Computed values

hexagonal ordered W₀.₂₅Mo₀.₇₅Se₂ (#187) (-1.5% uniaxial strain along [11-20]) was studied in GFN1-xTB (tight binding) (remark: doubtful: it relaxed to a cell whose proportions differ from the given one's by over 8%), where its calculated bandgap energy equals 1.01 eV. Within HSE, CsZnScF6 (P312) is found to have a calculated bandgap energy of 7.92 eV. Within HLE16, chalcopyrite SnMgP₂ is found to have a calculated bandgap energy of 1.75 eV. rhombohedral NiCoIn₂Sb₂ (#160) (+0.5% biaxial strain in the (10-10) plane) was studied in HSE, where its calculated bandgap energy equals 0.00 eV.